First-principles data

Within r2SCAN+rVV10//rev-vdW-DF2, the decomposition of surface-bound CNH2 to surface-bound CNH and hydrogen adatom on Cu(111) (remark: the same calculation in rev-vdW-DF2 missed its lab check) is found to have a reaction barrier measured from the adsorbed reactant of 1.49 eV.
Within PBE0-D3(BJ)//ωB97X-D3(BJ), the dissociative attachment process e + WFCl3 → F⁻ + WCl3 in the gas phase (remark: not checked against measurements) is found to have an E_th (thermochemical, 0 K) of 1.77 eV.
An O atom (bonded to 1 Ga and 3 Zn at 1.89 to 2.14 Å) in a-InGaZnO4 (cooling rate 270 K/ps) (melt-quench model no. 5, without defects) was studied in DFT-r2SCAN (remark: such values missed their lab check; a learned potential made the glass), where its oxygen-17 quadrupolar coupling C_Q equals -3.27 MHz and its quadrupolar asymmetry parameter η_Q equals 0.40.
the aqueous ligand substitution [CrO2(O2)(H2O)] + H2O2 → [CrO(O2)2(H2O)] + H2O (ligand, in any protonation state: peroxide) was studied in ωB97M-V/SMD//B3LYP-D4 with no outer waters (remark: not checked against measurements, and ωB97M-V/SMD's mean absolute error on binding constants is 8.1 log units), where its log10(K_eq) at T = 25 °C equals 5.4 and its ΔG°_rxn(25 °C) equals -31.1 kJ/mol.
Within optB88-vdW//r2SCAN+rVV10, the reaction Mo(CO)6 → Mo(CO)6* (between the inhibitors) at a full inhibitor layer of (dimethylamino)trimethylsilane (bound by SiMe3(NMe2) → SiC5H14N* + ½ H2; 2.0 per nm²) on bare (110) face of molybdenum (slab cell with a surface area of 1.54 nm²) (remark: not checked against measurements; other bonds change too; the inhibitors move aside, over an unknown barrier) is found to have a ΔE_r for forming the adsorbed products from the non-interacting reactants of -2.92 eV.
A Ga atom (bonded to 4 O; 3.02 Å from the defect) at interstitial H (charge -1; as H on metal; nearest metals Ga at 1.5 Å, Ga at 2.9 Å, Ga at 2.9 Å, Ga at 3.0 Å and Ga at 3.0 Å) in Ga2O3 in the amorphous state was studied in LAK on r2SCAN geometries (remark: such values missed their lab check; a learned potential made the glass; usually not the lowest form at this charge; includes a lasting rearrangement of the glass; the sign means little, as η is near 1), where its ⁷¹Ga QCC (C_Q) equals 8.6 MHz.
a free-standing (001) film of 7 cation layers cut from θ (C2/m) Al2O3 (indexed on a 11.8 × 2.9 × 5.6 Å cell, bare) was studied in r2SCAN+rVV10 (remark: not checked against measurements), where its surface stress along the 2.90 Å cell edge (tensile positive) equals -3.26 N/m, its in-plane surface stress normal to the 2.90 Å lattice vector (positive = tensile) equals 3.14 N/m and its shear surface stress along the 2.90 Å cell edge (absolute value) equals 0.00 N/m.
Within DFT-r2SCAN, an O atom (bonded to 1 In, 1 Ga and 2 Zn; 3.16 Å from the defect) at an O vacancy holding one H (charge +1; as H on metal; the missing O was bonded to 1 In, 1 Ga and 2 Zn; nearest metals Zn at 1.9 Å, Zn at 1.9 Å, In at 2.3 Å, Ga at 2.9 Å and Ga at 3.6 Å) in amorphous In-Ga-Zn oxide (In:Ga:Zn = 1:1:2) (remark: such values missed their lab check; a learned potential made the glass) is found to have an oxygen-17 quadrupolar coupling C_Q of 3.95 MHz and a quadrupolar asymmetry parameter η_Q of 0.44.
A free-standing 1.29 nm thick (100) film of cubic NiAl [Pm-3m, no. 221] (9 atomic layers, Al-terminated on both sides, ordered O adlayer of 6.1 atoms/nm² on the top surface, T = 300 K, transport along [011]) was studied in RPBE on rescaled r2SCAN geometries (remark: not checked against measurements), where its ballistic conductance per unit width equals 14.0 G₀/nm, its area-normalized ballistic conductance equals 0.825 ×10¹⁵ S/m², its area-normalized ballistic conductance relative to bulk equals 0.828, its electrical conductivity normalized to the bulk value for the same constant relaxation time equals 0.636 and its ballistic conductance normalized to the clean-film value in the same crystallographic direction equals 0.857.
cation-deficient wurtzite GaN with 6.25% of cation sites vacant to compensate Hf on 18.8% of cation sites (zero stress, one Ga36Hf9N48 special quasirandom structure (SQS), single-domain) was studied in DFT-r2SCAN (remark: the same calculation in r2SCAN+rVV10 missed its lab check), where its d31 equals -2.6 pm/V and its d15 equals -3.3 pm/V.
Within HISS, a Sr_{Hf} center in m-HfO2 (total magnetization (μB): 2 for q = +2, 1 for q = +1, metastable minimum for q = +2) (remark: the host itself traps this carrier about as well; this method missed its lab check) is found to have a trap level E_t − E_v (+2/+1) of 0.77 eV and a trap depth E_c − E_t (+2/+1) of 5.81 eV.
Within DFT-r2SCAN, RuAl [Pm-3m] (in tension along [100], other stresses relaxed) (remark: not checked against measurements) is found to have an ε_eng at peak tensile stress of 16.4 %.
Within DFT-r2SCAN, a Co_{Si} center in diamond cubic Si [Fd-3m, no. 227] (overall spin moment 2 μB when the defect charge is -1, 3 μB when it is -2) (remark: one charge would lose its carrier to a band; such values missed their lab check) is found to have a Franck–Condon shift d_FC in charge state -1, from the geometry of charge state -2 of 0.10 eV, a Huang–Rhys factor in charge state -1, starting from the geometry of charge state -2 of 4.9, a ħω_eff, charge state q = -1, along the -1/-2 configuration coordinate of 20 meV, a Franck–Condon shift d_FC in charge state -2, from the geometry of charge state -1 of 0.11 eV, a Huang–Rhys factor in charge state -2, starting from the geometry of charge state -1 of 5.4 and a ħω_eff, charge state q = -2, along the -1/-2 configuration coordinate of 20 meV.
wurtzite-structure GaN containing 12.5 at.% lithium and 12.5 at.% niobium relative to total cations (zero external stress, single Ga36Li6Nb6N48 SQS cell, concerted ferroelectric switching via layered hexagonal geometry) was studied in DFT (LDA) (remark: not checked against measurements), where its polarisation switching barrier equals 200.3 meV per formula unit, its energy offset of the reversed-polarization state from the starting state, without dopant migration equals -12.1 meV per formula unit and its spontaneous polarization P_s (half the switched charge along c) equals 118.5 μC cm⁻².
an isolated Ir adatom at an In-alloyed B-type step edge on Ir(111) (In in alternate edge sites) was studied in DFT-PBEsol (remark: the same calculation in r2SCAN+rVV10 missed its lab check on barriers; the adatom is metastable, as it's lower once it enters or rearranges the surface; the added element's arrangement is assumed), where its hopping activation energy on the upper side of the step, on the terrace equals 0.376 eV, its energy barrier for hops parallel to the step, at its lower edge equals 0.816 eV, its descent saddle-point energy for the hop mechanism, relative to the upper-edge adsorption site equals 1.092 eV, its Ehrlich–Schwoebel barrier for hopping (step-descent saddle energy minus terrace saddle energy) equals 0.559 eV, its activation energy for step descent via the exchange mechanism, starting at the upper edge equals 0.360 eV and its saddle-point energy for step descent by exchange relative to the terrace-diffusion saddle point equals -0.172 eV.
Within scalar-relativistic Hartree-Fock, the isolated neutral Se–Se diatomic system (energies in the center-of-mass system, collision at zero impact parameter, lowest state found) (remark: not checked against measurements) is found to have a r_min at 1 eV of 1.811 Å, a r_min at 3 eV of 1.723 Å, a r_min at 10 eV of 1.562 Å, a r_min at 30 eV of 1.351 Å, a r_min at 100 eV of 1.073 Å and a r_min at 300 eV of 0.826 Å.
Within optB88-vdW//rev-vdW-DF2, the reaction CH3CH(CH3)CH3* → CH3C(CH3)CH3* + H* on Ru(0001) (remark: the same calculation in rev-vdW-DF2 missed its lab check) is found to have a reaction barrier measured from the adsorbed reactant of 0.91 eV and a transition-state energy referenced to the vapor-phase reactant of 0.29 eV.
the surface dissociation step CH3CHO* + * → CH3CO* + H* on Co/Si-terminated CoSi2(110) was studied in harmonic transition-state theory on rev-vdW-DF2 (remark: this method missed its lab check on barriers), where its log10 of the rate constant of the forward reaction in s⁻¹ at 200 °C equals 6.5, its log10 of the rate constant of the forward reaction in s⁻¹ at 300 °C equals 7.7, its log10 of the rate constant of the forward reaction in s⁻¹ at 400 °C equals 8.5, its log10 of the reverse reaction rate per site in s⁻¹ at unit coverages and 300 °C equals 9.7 and its log10 of the reactive sticking coefficient at 300 °C equals 0.0.
Within PBEsol on HSE06 geometries, a Na_{i} center in alpha-quartz SiO2 [P3221, no. 154] (charge 0, spin 1/2, about C1 symmetry, nucleus: O with 2 Si at 1.60 to 1.71 Å and 1 Na at 2.34 Å, 1.71 Å from the atom with the most spin) (remark: this charge is never the stable one) is found to have a ¹⁷O hyperfine coupling (A_xx + A_yy + A_zz)/3 of -28.8 MHz, an axial component of the ¹⁷O hyperfine tensor, (A∥ − A_iso)/2 of -2.51 MHz, a nuclear quadrupole coupling constant of ¹⁷O of -5.10 MHz and a net spin within the atom's Voronoi cell of 0.022 electrons.
Vacancy-mediated Cu diffusion in cubic TiN [Fm-3m, no. 225] (on the Ti sublattice, in a pair with one Ti vacancy) was studied in HSE06 on r2SCAN geometries (remark: not checked against measurements; a hybrid on so coarse a k-mesh is unreliable in a metal; activation energies built on it missed their lab check), where its migration barrier in all three dimensions equals 2.96 eV.
A Zn atom (neighbours O at 1.95, 2.00, 2.01 and 2.02 Å; nearest metal Ga at 2.84 Å; 4.79 Å from the defect) at an O vacancy (charge +1; the missing O was bonded to 1 Ga and 2 Zn; nearest metals Ga at 1.7 Å, Zn at 1.9 Å, Zn at 2.3 Å, Zn at 3.3 Å and Zn at 3.6 Å) in a-GaZnO (Ga:Zn = 1:5) was studied in DFT-r2SCAN (remark: not checked against measurements; a learned potential made the glass; the structure isn't a minimum in HSE06; the isotropic part lacks core polarization; this form is never the stable one in HSE06), where its contact hyperfine coupling to the Zn-67 nucleus equals 10.0 MHz, its principal value of A(⁶⁷Zn) with the smallest magnitude equals 9.1 MHz, its zinc-67 principal hyperfine parameter A of intermediate magnitude equals 9.4 MHz and its ⁶⁷Zn hyperfine principal value (largest in magnitude) equals 11.6 MHz.
Within rev-vdW-DF2, Si-terminated TaSi2(10-12) with one Ta atom 1.2 Å below the surface replaced by Pt (remark: this method missed its lab check on pure metals) is found to have a formation energy of substitutional Pt on the Ta site (referenced to the elemental solids) of 0.17 eV and a segregation energy E_seg with respect to the same type of site at a depth of 4.2 Å (negative if this site is favoured) of -1.46 eV.
Within rev-vdW-DF2, the reaction Rh(EtCp)(chd)* + O* → Rh(chd)* + cyclo[C(CH2CH3)(O)CHCHCHCH]* on Rh(211) (chd: 1,3-cyclohexadiene) (remark: this method puts whole depositions too far uphill) is found to have a reaction energy at infinite separation of the adsorbed species of -0.65 eV.
a free-standing (010) film of 4 cation layers cut from polar orthorhombic (Pca21) ZrO2 (polar axis c, with 2 × (O replaced by 2 F) on each face per 27 Å² cell) was studied in LDA on r2SCAN+rVV10 geometries (remark: not checked against measurements; it may have no barrier to the lower form; only metastable), where its specific surface energy (mean of both faces, relative to the crystal and free HF and H2O at 0 K) equals -1.04 J/m2, its ΔE vs. bulk m-phase (P21/c) and free HF and H2O at 0 K equals -393.9 meV per cation, its ΔE per O → 2 F exchange vs. the bare slab (HF in, H2O out, negative if favorable) equals -2.466 eV and its absolute difference in E_vac between the top and bottom surfaces equals 1.63 eV.